First-principles data

We ran r²SCAN+rVV10 on a surface Al atom (bonded to 5 O; 1.9 Å below the adsorbate-free surface's top heavy atom) beside intact adsorbed AlMe2(OiPr) on a-Al2O3 with OH coverage of 7.2 nm⁻² (coverage 0.90 per nm²) (remark: one small patch, and a learned potential made the glass; the surface is metastable, as it has a lower form; a bond of the surface opens) and found that its minimum Al–O bond length is 1.75 Å and its longest Al–O bond length is 2.14 Å.